Computed values

At the B3LYP-D4/C-PCM with no outer waters level, the uncharged aqueous species [BF3(H2O)] (tetrahedral coordination, spin singlet) shows an internuclear distance of the B–F bond of 1.382 Å and a boron–water bond length of 1.574 Å.